Task: estimate the PET-OMat-S (machine-learned potential) result for a neutral platinum vacancy (VPt) in PtSbS (space group P2<sub>1</sub>3, No. 198) (24-atom cell, from the pure elements).
Answer: defect formation enthalpy ΔH<sub>f</sub> 0.79 eV

Q: What does LDA give for a neutral gallium vacancy (VGa) in Al<sub>5</sub>GaP<sub>6</sub> (space group R3, No. 146) (48-atom cell) (remark: doubtful: the moment doesn't fit the electron count, so bands are partly filled on this k-mesh)?
A: The total spin magnetic moment of the cell is 2.579 μ_B and the maximum local spin moment is 0.539 μ_B.